1. Ni$_{2}$YCaAs$_{2}$ (#194), neutral Ca on the As site, 36-site supercell, all Δμ = 0 relative to the elemental phases: GGA-PBEsol formation energy 4.20 eV
2. Nb$_{3}$Ti$_{3}$Hf$_{2}$C$_{4}$ (#156), neutral Ti vacancy defect (site 1 of 3), 48-site supercell, all Δμ = 0 relative to the elemental phases: r²SCAN formation energy 4.57 eV
3. Rh3Ni3Cu2Al8 (P4/mmm), neutral Ni-on-Cu antisite, 32-atom cell, from the pure elements: SevenNet-0 (machine-learned potential) formation energy -0.93 eV
4. Ga4Al3Sb7 (R3), neutral Sb vacancy (next to 2 Al and 2 Ga), 28-atom cell, from the pure elements: SCAN+rVV10 (remark: doubtful: it includes the strain energy of another functional's geometry) formation energy 3.50 eV
5. ZnY$_{4}$Se$_{3}$ (#221), neutral interstitial Se, 32-site supercell, all Δμ = 0 relative to the elemental phases: vdW-DF3-opt2 (remark: doubtful: it includes the strain energy of another functional's geometry) formation energy 0.04 eV
6. Nb2TiC3 (C2/m), neutral C vacancy (site 1 of 2), 36-atom cell, from the pure elements: r2SCAN+SOC (remark: doubtful: it includes the strain energy of another functional's geometry) formation energy 0.35 eV
7. AlCu$_{2}$Y$_{3}$ (#123), neutral Y vacancy defect (14-fold site), 24-site supercell, all Δμ = 0 relative to the elemental phases: r²SCAN formation energy 1.77 eV
8. TaNi7 (P-6m2), neutral N interstitial, 24-atom cell, Ta-rich: r2SCAN+SOC (remark: doubtful: it includes the strain energy of another functional's geometry) formation energy 0.28 eV
9. GaIn$_{5}$As$_{2}$Sb$_{4}$ (#1), neutral Ga on the Sb site (site 4 of 4), 36-site supercell, all Δμ = 0 relative to the elemental phases: SOGGA11 (remark: doubtful: it includes the strain energy of another functional's geometry) formation energy 0.79 eV
10. Hf3C2Si (P63/mmc), neutral Si vacancy, 36-atom cell, from the pure elements: HSE (remark: doubtful: it includes the strain energy of another functional's geometry) formation energy 2.14 eV
11. CuIr$_{3}$Hf$_{4}$ (#25), neutral Ir vacancy defect (site 1 of 3), 32-site supercell, all Δμ = 0 relative to the elemental phases: r²SCAN formation energy 2.81 eV
12. Ga$_{4}$Ca (#2), neutral Ga vacancy defect (site 2 of 2), in the gallium-rich limit, using a cell of 25 atoms: r2SCAN+SOC (remark: doubtful: it includes the strain energy of another functional's geometry) formation energy 0.94 eV
13. HgCd$_{4}$S$_{4}$Se (#8), neutral S vacancy defect (site 2 of 4), 30-site supercell, all Δμ = 0 relative to the elemental phases: MACE-MPA-0 (machine-learned potential) formation energy 2.65 eV
14. Co3GaGe2 (P6/mmm), neutral O interstitial, 36-atom cell, from the pure elements: DFT-LDA (remark: doubtful: it includes the strain energy of another functional's geometry) formation energy -0.76 eV
15. PtRhCa$_{6}$ (#38), neutral Ca vacancy defect (site 2 of 4), 24-site supercell, all Δμ = 0 relative to the elemental phases: r2SCAN+SOC (remark: doubtful: it includes the strain energy of another functional's geometry) formation energy 1.86 eV
16. Ga$_{6}$RhSr (#123), neutral Rh vacancy defect, 32-site supercell, all Δμ = 0 relative to the elemental phases: HSE (remark: doubtful: it includes the strain energy of another functional's geometry) formation energy 2.61 eV
17. NaTl3Br4 (Cmmm), neutral Tl vacancy (site 2 of 2), 32-atom cell, from the pure elements: GGA-PBEsol formation energy 1.59 eV
18. Ga$_{3}$La$_{3}$Ge (#44), neutral Ge vacancy defect, 35-site supercell, all Δμ = 0 relative to the elemental phases: PET-OMAD-S (machine-learned potential) formation energy 2.02 eV
19. Pt$_{4}$ThLaSi$_{4}$ (#12), neutral O interstitial, 30-site supercell, all Δμ = 0 relative to the elemental phases: BEEF-vdW (remark: doubtful: it includes the strain energy of another functional's geometry) formation energy -2.33 eV
20. Pt2PdSi4 (R-3m), neutral Si vacancy (6-fold site), 28-atom cell, from the pure elements: SOGGA (remark: doubtful: it includes the strain energy of another functional's geometry) formation energy 1.67 eV
21. In$_{9}$Zr$_{2}$ (#147), neutral In vacancy defect (10-fold site), in the indium-rich limit, using a cell of 33 atoms: DFT-LDA (remark: doubtful: it includes the strain energy of another functional's geometry) formation energy 0.68 eV
22. CoYbCsS$_{3}$ (#63), neutral interstitial Yb, 36-site supercell, all Δμ = 0 relative to the elemental phases: r²SCAN (remark: doubtful: it includes the strain energy of another functional's geometry) formation energy -4.35 eV
23. Bi$_{3}$Ca$_{5}$O$_{12}$ (#189), neutral interstitial Bi, 40-site supercell, all Δμ = 0 relative to the elemental phases: r2SCAN+D3(BJ)+SOC formation energy 0.33 eV
24. La2AlSi2 (P4/mbm), neutral La-on-Al antisite, 30-atom cell, from the pure elements: PET-OMAD-S (machine-learned potential) formation energy 0.67 eV